Calculated properties

When SnSi2Ge3 (P3m1) is calculated with MACE-MPA-0 (machine-learned potential) (remark: without LO-TO splitting), the highest Γ-point phonon frequency is 315 cm⁻¹. We ran PET-MAD-S 1.6+D3(BJ) (machine-learned potential) on YSc2InN4 (C2/m) (remark: without LO-TO splitting) and found that its highest Γ-point phonon frequency is 606 cm⁻¹. We ran PBE on TaPO (P2_1/c) (remark: without LO-TO splitting) and found that its highest Γ-point phonon frequency is 623 cm⁻¹. We ran PET-OMat-S (machine-learned potential) on CuInSeS (Cc) (remark: without LO-TO splitting) and found that its highest Γ-point phonon frequency is 285 cm⁻¹. We ran PBE on HfZrN2 (C2/m) (remark: without LO-TO splitting) and found that its highest Γ-point phonon frequency is 508 cm⁻¹. When Zr2BC (R-3m) is calculated with PBE (remark: without LO-TO splitting), the highest Γ-point phonon frequency is 602 cm⁻¹. When CdSnPAs (R3m) is calculated with PET-OMAD-S (machine-learned potential) (remark: without LO-TO splitting), the highest Γ-point phonon frequency is 284 cm⁻¹. When Ta2NbCN2 (Amm2) is calculated with MACE-MPA-0 (machine-learned potential) (remark: without LO-TO splitting), the highest Γ-point phonon frequency is 568 cm⁻¹. When Hf4CN2 (I-4m2) is calculated with PET-OMAD-S (machine-learned potential) (remark: without LO-TO splitting), the highest Γ-point phonon frequency is 592 cm⁻¹. When Ti2AuCu (P4mm) is calculated with PET-OMAD-S (machine-learned potential) (remark: without LO-TO splitting), the highest Γ-point phonon frequency is 294 cm⁻¹. When La2PtAlSi2 (Imm2) is calculated with MACE-MPA-0 (machine-learned potential) (remark: without LO-TO splitting), the highest Γ-point phonon frequency is 364 cm⁻¹. We ran PBEsol on Fe2RhCo (Fm-3m) (remark: without LO-TO splitting) and found that its highest Γ-point phonon frequency is 224 cm⁻¹.